Computed values

1. MgO (magnesium oxide) [Fm-3m, cubic], Cr-for-Mg substitution (Cr_Mg), net spin 3 μB at charge +1 and 4 μB at charge 0: DFT-r2SCAN (remark: such values missed their lab check) emission linewidth at 0 K for hole capture by the 0 charge state 0.74 eV